Simulation summary

Compound, Space group, Method, Remark, "E_mix (ref. BePbAs₂ and BePbP₂, both R3m) [meV per atom]"
ordered BePbAs₁.₅P₀.₅, "R3m, #160", r2SCAN, doubtful: the cell and its end members may not have kept one structure, 14.05